First-principles data

r2SCAN+rVV10 gives hexagonal 4H-RbNbO₃ (sp. gr. C2221, zero external stress) (remark: not checked against measurements; the 4H hexagonal cell's phonons weren't tested) a shortest lattice constant of 5.945 Å, a middle lattice constant of 6.030 Å, a longest lattice constant of 9.695 Å, a volume per formula unit of 74.88 Å³ and a largest displacement from an ideal site of 0.27 Å.

r2SCAN+rVV10 gives Ce-substituted brookite TiO₂ (1 Ce replacing Ti per 16 formula units) (sp. gr. P1, zero external stress) (remark: not checked against measurements; the brookite cell's phonons weren't tested) a shortest lattice constant of 5.178 Å, a middle lattice constant of 5.478 Å, a longest lattice constant of 9.258 Å, a volume per formula unit of 32.83 Å³ and a largest displacement from an ideal site of 0.42 Å.